Computed values

* 2H-MoS2, point defect B_{i}: r²SCAN+rVV10 (remark: the spin is unsure; a lower state may be missing) B site-projected magnetic moment inside the PAW augmentation sphere, defect charge -2 0.01 Bohr magnetons